Computed values

crystal	space group	theory	largest long-lived d-shell local moment in the paramagnetic state [μ_B]	largest instantaneous d-electron local moment [μ_B]
Ag₂CrGaO₄	C2/m, monoclinic	PBEsol+DMFT	2.904	3.050